First-principles data

compound & symmetry & functional & remark & result \\
\hline
monoclinic Y2NiPd & P21/m, No. 11 & r2SCAN & - & bandwidth of hyperbolic dispersion 0.00 eV; interband ε2 averaged over 800–2500 nm 34 \\
monoclinic La6As2PS3 & C2/m, No. 12 & r²SCAN+rVV10 & - & bandwidth of hyperbolic dispersion 0.00 eV; interband ε2 averaged over 800–2500 nm 0.95 \\
trigonal BiTiSbO6 & P-31c, No. 163 & r2SCAN & - & ab-plane effective electron mass 0.59 m0; me* along c 1.5 m0 \\
Ca6PdBi2 & P-62m & r²SCAN+rVV10 & - & μ0M 0.030 T; spin polarization at the Fermi level -71 % \\
HgAsS2Br & P21/m & r²SCAN+rVV10 & - & As-site Vzz -17.6 ×10²¹ V/m²; asymmetry parameter η of the As EFG tensor 0.68; size of the As NMR quadrupolar coupling CQ 132 MHz; maximum arsenic nuclear quadrupole resonance (NQR) frequency 71.1 MHz; Br-site Vzz 40.0 ×10²¹ V/m²; asymmetry parameter η of the Br EFG tensor 0.04 \\
Y5RuIr2 & Pbam & r2SCAN & - & average Bader charge of Y 1.50 e; average Bader charge of Ru -2.57 e; average Bader charge of Ir -2.47 e \\
orthorhombic Y3InSe2 & Immm, No. 71 & r²SCAN+rVV10 & - & imaginary part of the interband dielectric function at 0.5 eV 18; imaginary part of the interband dielectric function at 0.75 eV 26; imaginary part of the interband dielectric function at 1 eV 23; imaginary part of the interband dielectric function at 1.25 eV 20; imaginary part of the interband dielectric function at 1.5 eV 14; imaginary part of the interband dielectric function at 2 eV 11 \\
hexagonal BiTeCl & P63mc, No. 186 & r²SCAN+rVV10 & - & elastic stiffness constant C11 54.6 GPa; elastic stiffness constant C12 19.2 GPa; elastic stiffness constant C13 14.2 GPa; elastic stiffness constant C33 24.9 GPa; elastic stiffness constant C44 10.3 GPa \\
NbGa2Al & I4/mmm & r2SCAN & - & shortest Ga–Ga distance 2.69 angstrom; minimum niobium–aluminum bond distance d_min 2.69 angstrom \\
hexagonal TaNbCAs & P-6m2, No. 187 & r2SCAN & - & average Bader charge of Ta 1.63 e; average Bader charge of Nb 1.47 e; average Bader charge of C -1.94 e; average Bader charge of As -1.17 e \\
hexagonal Y8PdS3 & P63mc, No. 186 & r²SCAN+rVV10 & - & orbital-resolved DOS at EF for Y 4d (eV⁻¹ per Y atom) 0.75; orbital-resolved DOS at EF for Pd 4d (eV⁻¹ per Pd atom) 0.11; orbital-resolved DOS at EF for S 3p (eV⁻¹ per S atom) 0.051 \\
C5H12GaN & P21/c & r²SCAN+SOC & - & VB spin splitting 0.00 meV; spin-splitting coefficient αVB 0.00 eV Å; conduction-band spin splitting Δc 0.00 meV; spin-splitting parameter α of the conduction band 0.00 eV Å \\
orthorhombic Dy3InS6 & Pnnm, No. 58 & r2SCAN & 4f levels left out & rate of change of the band gap with pressure -29.3 meV/GPa; computed volume deformation potential of the band gap aV 2.56 eV; computed dE_g^dir/d ln V 2.56 eV; bulk modulus (K) 87.5 GPa \\
orthorhombic FeGeOTe & Pbcm, No. 57 & r²SCAN+rVV10 & - & minimum germanium–oxygen bond distance d_min 1.99 angstrom; minimum iron–oxygen bond distance d_min 2.04 angstrom; minimum germanium–tellurium bond distance d_min 2.79 angstrom \\
trigonal FeGeIrO6 & P-31c, No. 163 & r²SCAN+U & - & Fe-site Vzz -0.61 ×10²¹ V/m²; asymmetry parameter η of the Fe EFG tensor 0.00; Ge-site Vzz 1.68 ×10²¹ V/m²; asymmetry parameter η of the Ge EFG tensor 0.00; size of the Ge NMR quadrupolar coupling CQ 7.97 MHz; maximum germanium nuclear quadrupole resonance (NQR) frequency 1.33 MHz \\
monoclinic K2CeSc2S6 & C2/m, No. 12 & r²SCAN+rVV10 & - & computed Eg^dir 1.41 eV \\